Simulation summary

HSE06 predicts that monoclinic V2Rb2Br3Cl3 in Pm, no. 6 (remark: not the ground state) has a largest spin moment on one atom of 2.504 μB. r2SCAN predicts that trigonal Ti4W3Ta2 in P-3m1, no. 164 has an energy of formation of 0.1 eV/atom. vdW-DF-cx predicts that trigonal Ca2BaS3 in P-3m1, no. 164 (remark: doubtful: it includes the strain energy of another functional's geometry) has an energy of formation of -2.4 eV/atom. LAK gives rhombohedral Rh2ZrHfP2 in R3m, no. 160 a volume of 18 Å³/atom.